Simulation summary

According to optPBE-vdW, C6 Nb1 Zr5 (C2/m) has a D(E) averaged from about 0.4 eV below to about 0.4 eV above EF of 0.208 states/eV per atom.